LDA predicts that CMg2Sc6 (space group Fm-3m) (remark: doubtful: the average over energy may be far from the value at the Fermi level itself, and can even change the other way) has a N(E) within ~0.2 eV of EF of 1.402 states/eV per atom.